First-principles data

H in an interstitial position (H_i) in 3C-silicon carbide (3C polytype, charge 0, spin 1/2, about Cs symmetry, nucleus: C with 4 Si at 1.88 to 1.89 Å, 3.56 Å from the atom with the most spin, mean of 3 alike) was studied in HSE06 (remark: this charge is never the stable one; the cell is far too small for this state), where its isotropic HFCC for ¹³C equals 22.9 MHz, its dipolar part of the ¹³C hyperfine interaction, (A∥ − A_iso)/2 equals 0.08 MHz, its spin-up minus spin-down electron count in the atom's Voronoi cell equals 0.004 electrons and its s-orbital spin population in the atom's PAW sphere equals 0.003 electrons.